wolframite-type GaTaO4 (space group P2/c) / r2SCAN / Frohlich coupling (hole): 3.6 / Frohlich coupling (electron): 2.2
β-YDS / r2SCAN / Frohlich coupling (hole): 5.5 / Frohlich coupling (electron): 2.2
Ba3TeSe2 (space group Immm, orthorhombic) / r2SCAN / Frohlich coupling (hole): 2.5 / Frohlich coupling (electron): 2.1
rhombohedral tungsten(IV) sulfide / r2SCAN / Frohlich coupling (hole): 0.0026 / Frohlich coupling (electron): 0.0024
In3GaP4 (space group P-43m) / r2SCAN / Frohlich coupling (hole): 0.30 / Frohlich coupling (electron): 0.13
AgCd2InS4 (space group I-42m) / r2SCAN / Frohlich coupling (hole): 0.95 / Frohlich coupling (electron): 0.44
stannite CuZn2InS4 / r2SCAN / Frohlich coupling (hole): 0.87 / Frohlich coupling (electron): 0.37
M'-yttrium orthotantalate (space group P2/c, monoclinic) / r2SCAN / Frohlich coupling (hole): 3.6 / Frohlich coupling (electron): 3.2
ordered Ga0.75Al0.25Sb (space group P-43m, cubic) / r2SCAN / Frohlich coupling (hole): 0.067 / Frohlich coupling (electron): 0.046
ordered Cd0.2Zn0.8Se0.8S0.2 (space group Imm2, orthorhombic) / r2SCAN / Frohlich coupling (hole): 0.93 / Frohlich coupling (electron): 0.42
ordered AgAlTe1.5Se0.5 (space group C2, monoclinic) / r2SCAN / Frohlich coupling (hole): 0.44 / Frohlich coupling (electron): 0.25
Sr3Al2As4 (space group C2/c) / r2SCAN / Frohlich coupling (hole): 0.89 / Frohlich coupling (electron): 1.2
chalcopyrite AISe / r2SCAN / Frohlich coupling (hole): 0.43 / Frohlich coupling (electron): 0.19
chalcopyrite CdSiSb2 / r2SCAN / Frohlich coupling (hole): 0.065 / Frohlich coupling (electron): 0.037
digallium pentatelluride (Ga2Te5) (space group I4/m, tetragonal) / r2SCAN / Frohlich coupling (hole): 0.63 / Frohlich coupling (electron): 0.36
boron subarsenide (B6As) / r2SCAN / Frohlich coupling (hole): 0.079 / Frohlich coupling (electron): 0.063
high-temperature barium metasilicate / r2SCAN / Frohlich coupling (hole): 18 / Frohlich coupling (electron): 3.6
ordered BaZr0.5Ti0.5O3 (space group Fm-3m, cubic) / r2SCAN / Frohlich coupling (hole): 3.3 / Frohlich coupling (electron): 2.3
titanium tin oxide TiSnO4 (space group I41md, tetragonal) / r2SCAN / Frohlich coupling (hole): 3.0 / Frohlich coupling (electron): 2.5
BeGeAsP (space group I212121, orthorhombic) / r2SCAN / Frohlich coupling (hole): 0.10 / Frohlich coupling (electron): 0.11
sodalite-type Cd4Al6O12Te / r2SCAN / Frohlich coupling (hole): 11 / Frohlich coupling (electron): 1.7
barium indium tantalate (Ba2InTaO6) (space group Fm-3m, cubic) / r2SCAN / Frohlich coupling (hole): 4.1 / Frohlich coupling (electron): 5.0
β-dizirconium oxide phosphate / r2SCAN / Frohlich coupling (hole): 5.9 / Frohlich coupling (electron): 4.7
Cu2ZnSiSeS3 (space group Cm, monoclinic) / r2SCAN / Frohlich coupling (hole): 0.66 / Frohlich coupling (electron): 0.33